First-principles data

With r2SCAN, we obtain for ScBiS3 (scandium bismuth sulfide) in #161 (under biaxial strain of +2% in the (0001) plane) an elastic strain energy of 6.074 meV/atom and a mean in-plane stress σ∥ (positive = tensile) of 2.051 GPa.
Calculations on C (carbon) in #166 ([1-100]–[11-20] shear strain: +2.4%) with r2SCAN+rVV10 (remark: doubtful: the cell may not be fully relaxed) yield an elastic strain energy of 7.276 meV/atom and a shear component of the stress tensor of 10.88 GPa.
With r2SCAN+D3(BJ), we obtain for C10H14O4Pt in #2 (under biaxial strain of -0.8% in the (001) plane) an elastic strain energy of 0.084 meV/atom and a mean in-plane stress σ∥ (positive = tensile) of -0.221 GPa.
Calculations on Zn3Ga2Se6 (zinc gallium selenide) in #146 (under biaxial strain of -1% in the (10-10) plane) with r2SCAN yield an elastic strain energy of 1.628 meV/atom and a mean in-plane stress σ∥ (positive = tensile) of -0.998 GPa.
With MACE-MPA-0 (machine-learned potential), we obtain for the Ir-Co-Cu-Al compound IrCoCu2Al6 in #156 ([0001]–[1-100] shear strain: +6.75%) an elastic strain energy of 15.14 meV/atom and a shear component of the stress tensor of 4.748 GPa.
Calculations on the Fe-Pt compound Fe2Pt7 in #162 (uniaxial [0001] strain of +0.5%) with MACE-MPA-0 (machine-learned potential) yield an elastic strain energy of 0.317 meV/atom and an applied uniaxial stress (σ > 0 for tension) of 1.345 GPa.
With r2SCAN, we obtain for Ag4Cd2SiGeS8 in #6 (under biaxial strain of -2% in the (001) plane) an elastic strain energy of 3.974 meV/atom and a mean in-plane stress σ∥ (positive = tensile) of -1.343 GPa.
With HSE06, we obtain for ordered In0.75Ga0.25As in #38 (ε_biax = +4.5% in the (001) plane, all other strains zero) an elastic strain energy of 42.76 meV/atom and a mean in-plane stress σ∥ (positive = tensile) of 4.487 GPa.
Calculations on InGa3P2Sb2 in #35 (uniaxial [100] strain of -3%) with r2SCAN yield an elastic strain energy of 7.788 meV/atom and an applied uniaxial stress (σ > 0 for tension) of -3.225 GPa.
With PET-OMAD-S (machine-learned potential), we obtain for Cd3MgZn2Se5Te in Cm (+2.25% shear strain between [100] and [010]) an elastic strain energy of 0.564 meV/atom and a shear component of the stress tensor of 0.290 GPa.
With PET-OMAD-S (machine-learned potential), we obtain for WIrO4 (tungsten iridium oxide) in #65 (under biaxial strain of +1% in the (100) plane) an elastic strain energy of 3.812 meV/atom and a mean in-plane stress σ∥ (positive = tensile) of 5.376 GPa.
Calculations on ordered InSe0.5S0.5 in #187 (ε_biax = +2% in the (0001) plane, all other strains zero) with SevenNet-l3i5+D3(BJ) (machine-learned potential) yield an elastic strain energy of 6.956 meV/atom and a mean in-plane stress σ∥ (positive = tensile) of 1.892 GPa.
With PET-MAD-S 1.6 (machine-learned potential), we obtain for scheelite-type barium molybdate(VI) (uniaxial [100] strain of +1.5%) an elastic strain energy of 0.573 meV/atom and an applied uniaxial stress (σ > 0 for tension) of 0.743 GPa.
With MACE-MPA-0 (machine-learned potential), we obtain for Y3Ni2MnAl3 in P-62m (-2.25% biaxial strain in the (0001) plane) an elastic strain energy of 4.094 meV/atom and a mean in-plane stress σ∥ (positive = tensile) of -1.595 GPa.
Calculations on the V-Au compound VAu2 in #63 (under biaxial strain of +3.6% in the (010) plane) with r2SCAN (remark: doubtful) yield an elastic strain energy of 33.39 meV/atom and a mean in-plane stress σ∥ (positive = tensile) of 7.982 GPa.
Calculations on CoB (cobalt monoboride) in #141 (under biaxial strain of +0.5% in the (001) plane) with r2SCAN yield an elastic strain energy of 0.594 meV/atom and a mean in-plane stress σ∥ (positive = tensile) of 2.508 GPa.
Calculations on In6GaBi in P4/mmm (-1.5% biaxial strain in the (100) plane) with r2SCAN (remark: doubtful) yield an elastic strain energy of 1.198 meV/atom.
Calculations on the Ti-Co compound TiCo in #221 (ε_biax = +2% in the (110) plane, all other strains zero) with MEAM (force field) yield an elastic strain energy of 12.64 meV/atom and a mean in-plane stress σ∥ (positive = tensile) of 7.734 GPa.
With PBEsol, we obtain for SrCaZnP2 in Cmc21 (-3% biaxial strain in the (001) plane, other dimensions held) an elastic strain energy of 22.15 meV/atom and a mean in-plane stress σ∥ (positive = tensile) of -5.447 GPa.
With EAM (force field), we obtain for the Co-Pt-Ni compound Co2PtNi3 in #156 (ε_biax = -3.6% in the (0001) plane, all other strains zero) an elastic strain energy of 44.84 meV/atom and a mean in-plane stress σ∥ (positive = tensile) of -18.93 GPa.
Calculations on V4CuNi3 in Fmm2 (+0.75% biaxial strain in the (001) plane) with PET-OMAD-S (machine-learned potential) yield an elastic strain energy of 1.405 meV/atom and a mean in-plane stress σ∥ (positive = tensile) of 2.584 GPa.
Calculations on BaSrNiSbO6 in #216 (ε_biax = +2% in the (001) plane, all other strains zero) with PET-MAD-S 1.6 (machine-learned potential) yield an elastic strain energy of 10.09 meV/atom and a mean in-plane stress σ∥ (positive = tensile) of 6.114 GPa.
With PET-OMat-S+D3(BJ) (machine-learned potential), we obtain for ordered Hf0.25Ti0.75O2 in #8 (ε_biax = +2% in the (100) plane, all other strains zero) an elastic strain energy of 12.65 meV/atom and a mean in-plane stress σ∥ (positive = tensile) of 7.705 GPa.
With r2SCAN+D4, we obtain for BiOF (bismuth oxide fluoride) in #166 ([1-100]–[0001] shear strain: +3%) an elastic strain energy of 1.459 meV/atom and a shear component of the stress tensor of 1.027 GPa.